First-principles data

cubic PtAl2 (platinum dialuminide) [No. 225], migration of the bromine interstitial, lowest-energy state has Br occupying a Pt site with that Pt displaced, Br2 partial pressure 1 bar, assuming dilute solution and no compound; r2SCAN + harmonic transition-state theory (remark: not checked against measurements; the lowest interstitial has a host atom off its site, which may take a high barrier to reach; in the undisturbed crystal it would dissolve less, bind to vacancies much more strongly and perhaps move faster; one saddle of the network is mostly a move of host atoms, with an assumed prefactor; reaching this path from the most stable site may cost more); log₁₀[Φ/(atoms m⁻¹ s⁻¹)] at 100 °C -33.2; log₁₀[Φ/(atoms m⁻¹ s⁻¹)] at 400 °C -10.1; log₁₀[Φ/(atoms m⁻¹ s⁻¹)] at 800 °C 0.6
tetragonal NbAl3 (niobium trialuminide) [No. 139], migration of the phosphorus interstitial, highest-D direction, (001) in-plane, exposed to PH3 and H2 each at 1 bar, Henrian behavior and no compound precipitation assumed; RPBE + harmonic transition-state theory on rescaled r2SCAN geometries and vibrations (remark: not checked against measurements); log₁₀[Φ/(atoms m⁻¹ s⁻¹)] at 100 °C -38.4; log₁₀[Φ/(atoms m⁻¹ s⁻¹)] at 400 °C -11.0; log₁₀[Φ/(atoms m⁻¹ s⁻¹)] at 800 °C 1.9